DFT results

cubic RbF (100)/hexagonal ZnS (10-10) [4H polytype] interface; r2SCAN+rVV10; W_sep: 0.507 J/m^2; shortest nearest-neighbour distance across the interface: 1.97 Å; dipole potential step across the interface: -2.03 eV
Hf6Al2O (Fm-3m), (111) facet; r2SCAN; electron work function: 4.16 eV
NiRhBeSi (Pmmm); r2SCAN; average volume per atom: 10.8 Å3/atom
cubic Pt (111)/rhombohedral HgIn (01-12) interface; r2SCAN+rVV10; W_sep: 2.96 J/m^2; shortest nearest-neighbour distance across the interface: 2.66 Å; contact potential difference V_CPD: 1.80 eV